At the r2SCAN level, ErAg2In in Fm-3m shows a states at the Fermi level of 0.33 per eV per atom.
At the r2SCAN level, Au4Cu5Rh in P4/mmm, no. 123 shows a resistivity times mean free path along worst axis of 19.7 ×10⁻¹⁶ Ω m².